## Ga₄ZnMgO₈ (#160), neutral native O interstitial, 28-atom host supercell, chemical potentials taken from the elemental phases
DFT (LDA) results
remark: doubtful: it includes the strain energy of another functional's geometry
formation energy E_f: 2.1 eV

## Hg2Zn3Se2Te3 (R3m), (11-20) surface, 8.6 Å film
DFT (PBEsol) results
VBM depth below vacuum: 5.3 eV

## Ca₃BaSb₂O (#107)
hybrid DFT (HSE06) results
ρ: 4.297 g/cm3
average nearest-neighbour interatomic distance: 2.775 Å
a: 4.778 Å
c-axis lattice parameter: 17.50 Å
mean Ca NN distance: 2.379 Å

## CaNi4Ga8 (C2/m), Zn substituting for Ni, 1 in 8
MACE-MPA-0 (machine-learned potential) results
ΔE_sub: 1.1 eV

## (010) AlGa₂PAs₂ surface (#44), 11.9 Å thick layer
MS2 results
remark: doubtful: it includes the strain energy of another functional's geometry
E_surf: 0.7 J m⁻²

## In₂MgSr₂ (#127)
DFT (PBEsol) results
density of states N(E) averaged over approximately EF ± 0.4 eV: 0.839 states/eV per atom

## Si₃Ge₄ (#12)
MACE-MPA-0 (machine-learned potential) results
ΔHf: 0.0 eV/atom

## ZnO₂ (#205), Fe replacing Zn, Fe doping level: 12.5%
PBEsol+DMFT results
largest long-lived d-shell local moment in the paramagnetic state: 3.844 Bohr magnetons
instantaneous d-shell moment (maximum over sites): 3.870 Bohr magnetons

## (0001) CdO surface (#194), 11.8 Å thick layer
DFT (LDA) results
conduction band minimum below the vacuum level: 5.4 eV

## TiSi2-type Al₂Ru, Os replacing Ru, sublattice concentration 1/8
DFT (r2SCAN) results
a: 4.703 Å
unit-cell parameter b: 7.986 Å
c-axis lattice parameter: 8.789 Å
average bond length at the dopant site (10 nearest neighbors): 2.643 Å
ΔV_atom/V_atom: 0.087 %

## AlGa₂Co₃ (#123)
DFT (PBEsol) results
compression modulus: 199 GPa

## ZnCdHg4S2Se4 (Cm)
DFT (LDA) results
remark: doubtful: it includes the strain energy of another functional's geometry
ΔE_mix vs. Cmc21 CdHg₂SSe₂ and Cmc21 ZnHg₂SSe₂: 2.341 meV atom⁻¹

## ordered GeSe₀.₅Te₀.₅ (#160), 2D slab, number of layers: 3
vdW-DF-cx results
remark: doubtful
work function: 3.5 eV

## Hf4ZrS8Te2 (P3m1), neutral Te vacancy (next to 3 Zr), 45-atom cell
r2SCAN+D3(BJ) results
average outward relaxation of the first-neighbor shell around the defect: 0.252 Å
largest displacement magnitude among host-lattice atoms: 0.302 Å

## Ti₆ZrSb₆ (#191), Mg replacing Ti, sublattice concentration 1/12
DFT (r2SCAN) results
a: 5.684 Å
c-axis lattice parameter: 9.352 Å
average bond length at the dopant site (10 nearest neighbors): 2.884 Å
ΔV_atom/V_atom: 0.891 %

## Mg₂Si (#225), Nb replacing Mg, Nb doping level: 3.85%
r2SCAN+rVV10 results
remark: doubtful: the moment doesn't fit the electron count, so bands are partly filled on this k-mesh
cell spin magnetic moment: 2.249 Bohr magnetons
largest on-site spin moment: 1.271 Bohr magnetons

## CsBeCl3 (C2/m), I substituting for Cl (3-fold site), 1 in 18
hybrid DFT (HSE06) results
calculated max. energy gap near EF: 5.984 eV
calculated E_LUMO − E_HOMO: 5.984 eV

## NiHf₄Si (#124), Al replacing Ni, sublattice concentration 1/4
PET-OMat-S (machine-learned potential) results
ΔE_sub: 0.3 eV

## CdZn₂MgO₄ (#47)
SevenNet-0 (machine-learned potential) results
VRH shear modulus G: 57.14 GPa
aggregate Young's modulus Y (VRH): 153.7 GPa
frequency of the highest optical mode at Γ in the computed cell: 509.6 1/cm
Hill-averaged Poisson ratio: 0.345
polycrystalline longitudinal sound velocity: 6.208 km s⁻¹
polycrystalline shear wave velocity: 3.019 km s⁻¹

## GaIrSc (#189)
TASK results
density of states N(E) averaged over approximately EF ± 0.2 eV: 0.569 states/eV per atom

## Ga₄NAs₂Sb (#82), C replacing N, sublattice concentration 1/4
optB88-vdW results
calculated E_LUMO − E_HOMO: 0.000 eV

## (100) Cu₂BSe₃ surface (#36), 5.5 Å thick layer
DFT (r2SCAN) results
work function: 5.4 eV

## TcCa₂LiH₆ (#225), neutral O at an interstitial site, 40-atom host supercell, chemical potentials taken from the elemental phases
hybrid DFT (HSE06) results
formation energy E_f: -3.0 eV

## Pd7AuNi4Zn4 (Immm), close pair
DFT (r2SCAN) results
density of states N(E) averaged over approximately EF ± 0.4 eV: 0.606 states/eV per atom
spin polarization ratio near the Fermi energy: -58.39 %
cell spin magnetic moment: 7.895 Bohr magnetons
largest on-site spin moment: 0.922 Bohr magnetons

## SnCaO₃, (110) slab, ca. 12 Å thick, in the ordered crystal's own setting, outermost Ca sites occupied by Ba
DFT (PBEsol) results
average nearest-neighbour interatomic distance: 2.098 Å
thickness between the outermost atoms: 12.02 Å
distance from a substituted site to the nearest host atom in the film: 2.412 Å

## AlFeGe (#131), Ga replacing Al, Ga doping level: 25%
DFT (r2SCAN) results
a: 4.017 Å
c-axis lattice parameter: 5.371 Å
average bond length at the dopant site (10 nearest neighbors): 2.640 Å
ΔV_atom/V_atom: 0.185 %

## (110) BaSiF₆ surface (#225), 15.1 Å thick layer
r2SCAN+D4 results
calculated minimum direct band gap: 6.006 eV

## V₂Ti₃CN₄ (#107), neutral vanadium vacancy (next to 6 N), 50 atoms per supercell
MGGAC results
density of states N(E) averaged over approximately EF ± 0.4 eV: 0.453 states/eV per atom

## NiCu₃Ca₂As₄ (#115)
hybrid DFT (HSE06) results
density of states N(E) averaged over approximately EF ± 0.4 eV: 0.310 states/eV per atom

## Cu₂Ag₅ (#12), neutral native Ag interstitial, 35 atoms per supercell
HSE12s results
density of states N(E) averaged over approximately EF ± 0.4 eV: 0.234 states/eV per atom

## FeUSi (#62)
DFT (r2SCAN) results
calculated E_gap: 0.0 eV

## orthorhombic RuB₂, Li replacing Ru, sublattice concentration 1/8
PET-OMat-S (machine-learned potential) results
ΔE_sub: 2.3 eV